First-principles data

low-density amorphous InGaZnO₄ (4.75 g/cm³), In atom (bonded to 5 O; 2.96 Å from the defect) at interstitial H (charge +1; as a hydroxyl; nearest metals In at 2.6 Å, In at 2.6 Å, In at 3.0 Å, Ga at 3.0 Å and Zn at 3.3 Å) by r²SCAN (remark: such values missed their lab check, which had only other elements; a learned potential made the glass) => ¹¹⁵In quadrupolar coupling constant C_Q 256 MHz, ηQ 0.88